DFT results

CrMn2I6 in P21/c, #14 / r2SCAN+U+rVV10 / volume per atom 33.6 Å³/atom
MnNiCuO4 in Imma, #74 / r2SCAN+U / max. atomic moment 2.75 Bohr magnetons / net magnetization 0.66 T / modulus of the electron spin polarization P(EF) 100 % / E(lowest non-FM order) − E(FM) 9 meV per magnetic atom